Q: What does rev-vdW-DF2 give for Pt6Zn2N [Fm-3m] (on the lattice of Ni6Zn2N)?
A: The near-Fermi-level density of states (DOS, window half-width ≈ 0.2 eV) is 0.484 states/eV per atom.

Q: What does HSE06 give for HfAuIn [F-43m]?
A: The calculated energy gap is 0.6 eV.

Task: estimate the PBEsol result for HfAg2Au [I4/mmm].
Answer: lowest ω_opt(Γ) (< 0 if imaginary) 102.8 cm^-1

Q: What does PBEsol+D3 give for BaSrBiF [P4/nmm] (on the lattice of BaCaBiF) (remark: without LO-TO splitting)?
A: The maximum zone-center phonon frequency (no LO-TO splitting) is 230 cm^-1.

Q: What does AM05 give for SnGe [P3m1] (+1.5% biaxial strain in the (11-20) plane)?
A: The lowest ω_opt(Γ) (< 0 if imaginary) is 35.83 cm^-1.

Q: What does HSE06 give for MgNi2Cu3 [P6/mmm]?
A: The Hill-averaged shear modulus G_H is 56.77 GPa, the E_VRH is 146.7 GPa, the elastic constant C11 is 187.8 GPa, the elastic constant C12 is 83.15 GPa, the elastic constant C13 is 70.15 GPa and the elastic constant C33 is 241.8 GPa.

Q: What does r²SCAN give for SnVAsO6 [P312] (remark: not the ground state)?
A: The near-Fermi-level density of states (DOS, window half-width ≈ 0.2 eV) is 0.203 states/eV per atom, the spin polarization near E_F is 94.72 % and the maximum local spin moment is 1.541 μB.

Q: What does GFN1-xTB (tight binding) give for NaAg4Br5 [I4/mmm] (-1.6% biaxial strain in the (001) plane)?
A: The lowest ω_opt(Γ) (< 0 if imaginary) is 17.55 cm^-1.